Calculated properties

amorphous oxide with a metal composition of In:Ga:Zn = 4:1:1, H atom (neighbours Zn at 1.62 Å (which has 3 O), In at 2.14 Å (6 O); nearest O at 2.55 and 2.73 Å) at an O vacancy holding one H (charge -1; as H on metal; the missing O was bonded to 3 In and 1 Zn; nearest metals In at 1.9 Å, Zn at 2.2 Å, In at 2.3 Å, In at 2.5 Å and Ga at 3.2 Å) by LAK on r2SCAN geometries (remark: such values missed their lab check, which had only other elements; a learned potential made the glass; it may ionize in a larger cell; metals trap two of the electrons, and in HSE06 such forms are almost never as stable as charge +1) → C_Q(²H) 0.051 MHz, quadrupole asymmetry parameter η 0.36
the gas-phase protolysis Mo(CH2CHCH2)4 + HCOOH → Mo(CH2CHCH2)3(HCOO) + CH3CHCH2 by PW6B95-D3(BJ)//ωB97X-D3(BJ) (remark: the same calculation in ωB97M-V missed its lab check on activation energies; part of the path wasn't followed, so the barrier may be higher) → activation enthalpy at 298 K relative to the separated reactants on the singlet surface 94.3 kJ/mol
diamond cubic elemental silicon (No. 227), Pt(Si)-C(i), M_tot = 1 μ_B at q = +1, M_tot = 0 μ_B at q = 0, metastable state at q = +1 by r2SCAN (remark: the same atoms are lower as another defect; the spin is unsure; such values missed their lab check) → reorganisation energy λ for q = +1, starting at the q = 0 equilibrium geometry 0.07 eV, Huang–Rhys factor in charge state +1, starting from the geometry of charge state 0 3.3, effective harmonic phonon energy of the q = +1 potential energy curve in the +1/0 configuration coordinate diagram 20 meV, reorganisation energy λ for q = 0, starting at the q = +1 equilibrium geometry 0.07 eV, Huang–Rhys factor in charge state 0, starting from the geometry of charge state +1 3.3, effective harmonic phonon energy of the q = 0 potential energy curve in the +1/0 configuration coordinate diagram 20 meV
short-circuited TiN(111)/Hf0.5Zr0.5O2(001)/TiN(111) capacitor with a polar Pca2_1 film and Ti-terminated electrodes, 8 cation planes thick, ordered alloy, rock-salt TiN strained to fit the film, abrupt single-domain model, polarization counted from cubic fluorite, polarized from bottom to top, with one added H atom between cation planes 5 and 6 from the bottom, one per 79 Å², neutral cell by RPBE on r2SCAN+rVV10 geometries (remark: not checked against measurements; the film became distorted at an interface) → formation energy of the added H, relative to H2 at 0 K, uncorrected 0.25 eV
GaN(0001) with an Cl to top-Ga ratio of 3:4, one impact of a neutral 15 eV Ar atom, normal incidence aimed 1.42 Å from Cl and 0.16 Å from Ga, these being 1.8 Å above and 0.1 Å below the top respectively, slab at 0 K by r2SCAN molecular dynamics (remark: one trajectory, not a mean) → maximum depth d_max of Ar below the topmost host atom (negative above it) -1.34 angstrom, closest approach d_min of the incident particle to any Cl atom 2.04 angstrom, closest approach d_min of the incident particle to any Ga atom 2.01 angstrom, closest approach d_min of the incident particle to any N atom 2.36 angstrom, max. recoil energy (target N atoms) 0.23 eV, max. recoil energy (target Ga atoms) 1.23 eV
amorphous-phase GeSe2, reaction Ge-Se + NH3 → Ge-NH2 + H-Se of one molecule with one Ge-Se bond, transition structure for scission of a representative 2.35 Å bond in a 107° Ge–Se–Ge bridge, target Ge bound to 4 Se, departing Se to 2 Ge by r2SCAN+rVV10 (remark: a learned potential made the glass; the highest of 2 saddles) → net Bader charge of the germanium atom under attack 1.24 e, Bader charge of the leaving selenium -0.42 e, AIM charge on the nitrogen atom from the reactant molecule -1.31 e, Bader charge on the transferred H atom 0.21 e
product complex of the gas-phase protolysis Rh(cod)Cp + PH3 → Rh(PH2)(cod) + CpH, singlet; cod: 1,5-cyclooctadiene by PBE0-D3(BJ)//ωB97X-D3(BJ) (remark: not checked against measurements) → enthalpy at 298 K with respect to the infinitely separated reactants 46.5 kJ/mol
GaSe-type AlTe in a parallel bilayer, interlayer slip from the AbbA BccB to the AbbA CaaC stacking, stacking listed bottom to top, anions in uppercase by LDA (remark: not checked against measurements; the LDA lacks long-range dispersion) → interlayer adhesion energy 8.99 meV Å⁻²
Si3N4/Si(111) stack, N atom (bonded to 3 Si at 1.71 to 1.76 Å; 3.9 Å from the defect's centre; 4.3 Å into the amorphous Si3N4 from the interface) at an N vacancy (charge +1; 3.6 Å into the amorphous Si3N4 from the interface) in a stack by PBEsol ΔSCF on HSE06 geometries (remark: atoms' shifts narrowly missed their lab check; one small model of the interface; atoms move off their sites) → N 1s BE shift (reference: mean peak position inside the amorphous Si3N4, defect absent) 0.73 eV, initial-state contribution to the N 1s core-level shift relative to the mean line position inside defect-free amorphous Si3N4 0.80 eV, N 1s final-state shift, referenced to the mean peak position in the interior of the pristine amorphous Si3N4 -0.07 eV
hydroxylated monoclinic HfO2(-111) slab carrying 2.3 terminal OH groups, 2.3 bridging OH groups and 2.3 H2O molecules per square nanometer of surface, surface O atom (bonded to 2 H and Hf; accepting an H bond from O, donating an H bond to N, donating an H bond to O; 0.3 Å below the adsorbate-free surface's top heavy atom) beside reacted Hf(NMe2)4 (split into C6H19HfN3 (with H from the slab, on Hf and O) and C2H7N (with H from the slab, with no bond to the surface)), surface coverage 0.76 nm⁻² by r2SCAN+rVV10 (remark: other products may be lower) → distance from O to its nearest bonded H neighbour 0.99 angstrom, maximum O–H bond length 1.04 angstrom, O-Hf bond distance 2.23 angstrom, H···acceptor distance of the hydrogen bond accepted from O 2.10 angstrom, H···O hydrogen-bond length (as donor) 1.72 angstrom, H···N hydrogen-bond length (as donor) 1.60 angstrom
MgZn7Se8 (F-43m), Co on Mg's site, an ordered alloy, with the pure elements as reservoirs by r2SCAN with HSE06 band edges (remark: not checked against measurements) → formation energy with the Fermi level at midgap 2.17 eV, equilibrium charge state for a mid-gap Fermi level 0.00 e
the reaction MoOCl4* + SiI3* → MoOCl3* + SiClI3* on Si-terminated hexagonal MoSi2(10-11) by r2SCAN+rVV10//rev-vdW-DF2 (remark: this method puts whole depositions too far uphill; the surface itself rearranges; an adsorbate has partly split) → surface reaction energy ΔE, each adsorbate in its own cell 0.92 eV
6-atom Bi cluster on the bare TiC(100) surface, most favorable lying-down configuration by r2SCAN+rVV10 → shortest intracluster Bi–Bi distance 3.17 angstrom, shortest bond length to surface C 2.26 angstrom, Bader net charge on the supported cluster (positive = electron-deficient) 0.68 e, Hirshfeld-partitioned net spin moment on the supported cluster 0.0 μ_B, cluster–support adhesion energy, E_adh (gas-phase cluster fixed in the adsorbed geometry as reference, positive for binding) 10.04 eV
amorphous oxide with a metal composition of In:Ga:Zn = 2:3:1, O atom (bonded to 2 In, 1 Ga and 1 Zn; 2.91 Å from the defect) at interstitial H (charge -1; as H on metal; nearest metals Ga at 1.9 Å, In at 1.9 Å, Ga at 3.0 Å, Ga at 3.2 Å and Ga at 3.3 Å) by LAK on r2SCAN geometries (remark: such values missed their lab check; a learned potential made the glass; usually not the lowest form at this charge) → ¹⁷O QCC (C_Q) 5.47 MHz
amorphous-phase GeSe, reaction Ge-Se + H2 → Ge-H + H-Se of one molecule with one Ge-Se bond, one typical site, bond length 2.38 Å, attacked Ge bound to 2 Se and 2 Ge, leaving Se bound to 2 Ge with a bond angle of 105° by r2SCAN on r2SCAN+rVV10 geometries (remark: the same calculation in r2SCAN+rVV10 missed its lab check on reaction energies; a learned potential made the glass) → ΔE_rxn (vs. free molecule + empty glass, negative = favourable) 1.41 eV
amorphous In2O3, In atom (with a share of the trapped electrons; neighbours O at 2.12, 2.14, 2.22 and 2.25 Å; nearest metal In at 3.16 Å; 2.46 Å from the defect) at interstitial H (charge -1; as a hydroxyl; nearest metals In at 2.5 Å, In at 2.7 Å, In at 2.8 Å, In at 2.9 Å and In at 2.9 Å) by HSE06 on r2SCAN geometries (remark: such values missed their lab check, which had only other elements; a learned potential made the glass; it may ionize in a larger cell; metals trap two of the electrons, and in HSE06 such forms are almost never as stable as charge +1; includes a lasting rearrangement of the glass) → C_Q (e²qQ/h) of ¹¹⁵In -142 MHz, quadrupole asymmetry parameter η 0.62